Calculated properties

K4Sn2Ge2As2SbP (space group Cm), 1 + 1 superlattice by SevenNet-l3i5 (machine-learned potential) -> volume 31.4 Å³ per atom